Crystal	Case	Functional	Remark	log10 of the ratio of the uptake rate on Cu(111) to that on SiO$_2$ at 150 °C	log10 of the ratio of the uptake rate on Cu(111) to that on SiO$_2$ at 250 °C	log10 of the ratio of the uptake rate on Cu(111) to that on SiO$_2$ at 350 °C
clean copper (111) versus OH-terminated amorphous SiO$_2$ (4.1 OH/nm²)	initial uptake of tetraisopropoxohafnium after the inhibitor aniline (100 Pa; a layer with a one-molecule gap in each cell wherever it stays), precursor at 10 Pa	transition-state theory on r2SCAN+rVV10 (no better than guessing on published processes)	this method missed its lab check on sticking probabilities; first steps on ideal surfaces, not a film's selectivity; one patch of a glass that a learned potential made; the slab has a lower form; this approach missed its lab check on selectivity; uptake on Cu(111) is rough	-16.6	-15.0	-0.1